Formula  Symmetry  Method  Result
FeBAs2O6  C2/c  r2SCAN+U+rVV10  total magnetic moment per atom 0.00 μB/atom
VMgSi2O6  C2/c  r2SCAN+U  largest sphere-integrated spin magnetisation 2.27 μB
BaTeO4  I41/a  r²SCAN  electron effective mass 0.55 m_e
K3GdB6H24  P2_1/c  r²SCAN  B/G 1.97; P-wave velocity V_P 3.69 km/s; transverse speed of sound 2.03 km/s; mean acoustic wave velocity 2.27 km/s; Debye temp. 308 K; κ_min 0.90 W/(m·K)
TiMoN  P4/nmm  r²SCAN  bulk modulus B_0 260 GPa
RbCs2As  P6_3/mmc  r2SCAN+rVV10 shifted to the HSE06 gap  theoretical optical absorption onset relative to E_g 0.38 eV; direct absorption edge (α = 10 μm⁻¹) 1.44 eV; coefficient of direct absorption for 589 nm light 30 per μm; theoretical maximum power conversion efficiency of a 0.5 μm thick solar cell from direct absorption 10.7 %
InAuLa2  P4/mmm  r²SCAN  bulk modulus B_0 60 GPa
MgCa3O4  P4/mmm  r²SCAN  energy offset between the first and second valence bands 0.00 eV